formula & space group & system & theory & relative coherence contribution to the lattice thermal conductivity at 300 K (BTE, r2SCAN, one element's mass changed) [%] & four-phonon scattering fraction for heat-carrying modes at 300 K from the Boltzmann transport equation with r2SCAN and an altered atomic mass for one element [%] & κ-weighted median phonon MFP at 300 K with mass substitution on one element (Boltzmann transport, r2SCAN meta-GGA) [nm] & a-axis lattice thermal conductivity κ$_{lat}$ at 300 K with mass substitution on one element (r2SCAN, phonon BTE) [W/m·K] & b-axis lattice thermal conductivity at 300 K (BTE, r2SCAN) with the atomic mass of one element changed [W/m·K] & c-axis lattice thermal conductivity at 300 K from the Boltzmann transport equation in r2SCAN with the atomic mass of one element altered [W/m·K] \\
\hline
CeLi$_{2}$P$_{2}$ & No. 164 & temperature: 300, grain: 50, mass of: Ce, mass: 232.0 & Boltzmann equation in r2SCAN+rVV10, with Ce's mass set to 232 & 0.98 & 4.6 & 91.3 & 10.75 & 10.75 & 6.20 \\
KHg2AlTe4 & P3121 & temperature: 300, mass of: K, mass: 132.9 & Boltzmann equation in r2SCAN, with K's mass set to 132.9 & 40.00 & 17.0 & 11.7 & 0.28 & 0.28 & 0.14 \\
WSi$_{2}$As$_{2}$P$_{2}$ & No. 160 & temperature: 300, mass of: W, mass: 31.0 & Boltzmann equation in r2SCAN+rVV10, with W's mass set to 31 & 0.08 & 6.1 & 262.3 & 90.93 & 90.93 & 5.23 \\
W$_{6}$BaO$_{12}$ & No. 148 & temperature: 300, mass of: Ba, mass: 24.3 & Boltzmann equation in r2SCAN, with Ba's mass set to 24.3 & 3.74 & 3.2 & 75.0 & 4.93 & 4.93 & 7.29 \\
Al$_{2}$AcLaO$_{6}$ & No. 225 & temperature: 300, mass of: Ac, mass: 138.9 & Boltzmann equation in r2SCAN, with Ac's mass set to 138.9 & 7.00 & 11.0 & 5.3 & 9.79 & 9.79 & 9.79 \\
LiAl2PS2 & I-4m2 & temperature: 300, mass of: Li, mass: 24.3 & Boltzmann equation in r2SCAN, with Li's mass set to 24.3 & 0.63 & 10.1 & 84.2 & 25.32 & 25.32 & 10.53 \\
zinc blende cadmium(II) sulfide & - & temperature: 300, grain: 50, mass of: S, mass: 79.0 & Boltzmann equation in r2SCAN, with S's mass set to 79 & 1.07 & 28.6 & 172.3 & 10.58 & 10.58 & 10.58 \\
SrBe3O4 & P-62c & temperature: 300, mass of: Sr, mass: 16.0 & Boltzmann equation in r2SCAN, with Sr's mass set to 16 & 5.00 & 8.0 & 12.4 & 12.06 & 12.06 & 11.35 \\